RPBE//r2SCAN+rVV10 predicts that the etch step *Al + *NH2 + HI(g) → *Al-I + NH3(g) (HI turning NH2 into NH3) on AlN(0001) surface with three quarters of its outermost Al atoms capped by NH2 and the remainder by NH3 (1.00 nm² cell) (remark: not checked against measurements; a higher saddle may lie on the way; the polar slab has an unscreened field; the saddle covers only a later part of the step; the saddle may be that of another motion) has a reaction barrier relative to the initial structure of the pathway of 0.32 eV and a relative TS energy (separated reactants = 0) of 0.01 eV.
ωB97M-V//ωB97X-D3(BJ) predicts that the gas-phase fragmentation of MoOF4⁺ to F⁺ and neutral MoOF3 (remark: not checked against measurements) has an E_diss at 0 K of 8.43 eV.